Calculated properties

[r²SCAN+rVV10] zinc tin sulfide Zn₂SnS₄ [I-4], (100) surface plane (remark: about 0.9 eV less on a face of like energy): semi-local DFT ionization potential (IP) = 7.41 eV, semilocal EA = 5.47 eV